Crystal & Space group & Theory & Remark & Ba2HfSe4–Sr2HfSe4 mixing energy (P21/m endmembers as reference) [meV atom⁻¹] \\
\hline
Ba3SrHf2Se8 & Pm & SOGGA11-X & doubtful: it includes the strain energy of another functional's geometry & 0.090 \\